Simulation summary

compound; functional; remark; unrelaxed work of separation [J/m²]; spacing [Å]; work function of the contact [eV]; change of vacuum level on adding the sheet [eV]
monolayer InSe supported on Cr (100); r²SCAN+rVV10; the sheet didn't stay whole; 4.978; 1.662; 4.156; 1.188